DFT results

| formula | space group | functional | result |
|---|---|---|---|
| orthorhombic Cs2KPtO2 | No. 58 | r2SCAN+rVV10 | magnitude of the Pt spin magnetic moment with spin-orbit coupling 0.33 μB; magnitude of the O spin magnetic moment with spin-orbit coupling 0.16 μB; net spin magnetisation including spin-orbit coupling 0.80 μB per formula unit |
| KNaNp2Br8 | P-1 | r2SCAN+U | magnitude of the Np spin magnetic moment with spin-orbit coupling 3.63 μB; net spin magnetisation including spin-orbit coupling 7.76 μB per formula unit |
| monoclinic K4GdNp3O12 | No. 12 | r2SCAN+U | magnitude of the Gd spin magnetic moment with spin-orbit coupling 6.81 μB; net spin magnetisation including spin-orbit coupling 8.87 μB per formula unit |
| tetragonal VWSn | No. 139 | r²SCAN | magnitude of the V spin magnetic moment with spin-orbit coupling 0.86 μB; net spin magnetisation including spin-orbit coupling 0.84 μB per formula unit |
| monoclinic MnRh2Pt3 | No. 15 | r²SCAN | magnitude of the Mn spin magnetic moment with spin-orbit coupling 3.98 μB |
| monoclinic LiPbRu2O8 | No. 12 | r²SCAN | magnitude of the Ru spin magnetic moment with spin-orbit coupling 0.58 μB; magnitude of the O spin magnetic moment with spin-orbit coupling 0.12 μB; net spin magnetisation including spin-orbit coupling 2.98 μB per formula unit |
| tetragonal MgTi2NiIr2Al2 | No. 115 | r²SCAN | magnitude of the Ni spin magnetic moment with spin-orbit coupling 0.85 μB |
| monoclinic Tl3CeBi2Se6 | No. 12 | r2SCAN+rVV10 | magnitude of the Ce spin magnetic moment with spin-orbit coupling 0.97 μB; net spin magnetisation including spin-orbit coupling 0.94 μB per formula unit |
| monoclinic PbPdF5 | No. 15 | r²SCAN | magnitude of the Pd spin magnetic moment with spin-orbit coupling 0.48 μB |
| tetragonal FePd12Bi3 | No. 123 | r²SCAN | magnitude of the Fe spin magnetic moment with spin-orbit coupling 3.60 μB; net spin magnetisation including spin-orbit coupling 4.19 μB per formula unit |
| orthorhombic VNi6Pt5 | No. 71 | r²SCAN | magnitude of the V spin magnetic moment with spin-orbit coupling 1.11 μB; magnitude of the Ni spin magnetic moment with spin-orbit coupling 0.59 μB; magnitude of the Pt spin magnetic moment with spin-orbit coupling 0.24 μB; net spin magnetisation including spin-orbit coupling 3.16 μB per formula unit |
| cubic Ba4MnTa3O12 | No. 229 | r2SCAN+U | magnitude of the Mn spin magnetic moment with spin-orbit coupling 4.21 μB; net spin magnetisation including spin-orbit coupling 4.13 μB per formula unit |
| NaTlNpCl5 | C2/c | r2SCAN+U | magnitude of the Np spin magnetic moment with spin-orbit coupling 3.57 μB; net spin magnetisation including spin-orbit coupling 3.88 μB per formula unit |
| monoclinic Fe2Pt8Al | No. 12 | r²SCAN | magnitude of the Fe spin magnetic moment with spin-orbit coupling 3.41 μB; net spin magnetisation including spin-orbit coupling 8.23 μB per formula unit |
| V4Ir5Al | P4/mmm | r²SCAN | magnitude of the V spin magnetic moment with spin-orbit coupling 0.72 μB |
| tetragonal TiAgAu2 | No. 123 | r²SCAN | magnitude of the Ti spin magnetic moment with spin-orbit coupling 0.74 μB; net spin magnetisation including spin-orbit coupling 0.96 μB per formula unit |
| fluorite AmO2 | - | r²SCAN | magnitude of the Am spin magnetic moment with spin-orbit coupling 4.65 μB; magnitude of the O spin magnetic moment with spin-orbit coupling 0.14 μB; net spin magnetisation including spin-orbit coupling 4.84 μB per formula unit |
| CoRuRh2Ir4 | P2/m | r²SCAN | magnitude of the Co spin magnetic moment with spin-orbit coupling 1.90 μB |
| Cs4Y3UTe8 | R-3m | r2SCAN+rVV10 | magnitude of the U spin magnetic moment with spin-orbit coupling 2.67 μB; net spin magnetisation including spin-orbit coupling 2.89 μB per formula unit |
| Gd2Cu2O2TeS | P4mm | r²SCAN | magnitude of the Gd spin magnetic moment with spin-orbit coupling 6.82 μB |
| monoclinic InUBr5 | No. 15 | r2SCAN+U | magnitude of the U spin magnetic moment with spin-orbit coupling 1.82 μB |
| monoclinic Cs3LiU2S6 | No. 12 | r2SCAN+rVV10 | magnitude of the U spin magnetic moment with spin-orbit coupling 1.79 μB; net spin magnetisation including spin-orbit coupling 3.76 μB per formula unit |
| CuMnSbO6 | P42nm | r2SCAN+U | magnitude of the Cu spin magnetic moment with spin-orbit coupling 1.03 μB; magnitude of the Mn spin magnetic moment with spin-orbit coupling 2.59 μB |
| monoclinic Ca2NpN3 | No. 12 | r²SCAN | magnitude of the Np spin magnetic moment with spin-orbit coupling 1.83 μB; net spin magnetisation including spin-orbit coupling 1.87 μB per formula unit |